Calculated properties

| crystal | symmetry | system | method | result |
|---|---|---|---|---|
| NiCuAl$_{3}$ | #156 | - | MACE-MPA-0 (machine-learned potential) | lowest optical-branch frequency at the BZ center (negative for an imaginary mode) 154.6 cm^-1 |
| CsAuO | #63 | (100) face, thickness t = 8.7 Å | HSE06@PBE | calculated E$_{g}$^dir 2.117 eV |